When a neutral Fe-on-Ge antisite in Fe6BGe2 (space group P-62m) (27-atom cell, from the pure elements) is calculated with vdW-DF-cx (remark: doubtful: it includes the strain energy of another functional's geometry), the E_form is 1.23 eV.

We ran HSE on a neutral Ni vacancy (V_{Ni}) (12-fold site) in Ni2Ge (space group P-62m, hexagonal) (supercell size: 27 atoms, chemical potential limit: Ge-rich) (remark: doubtful: it includes the strain energy of another functional's geometry) and found that its E_form is 0.34 eV.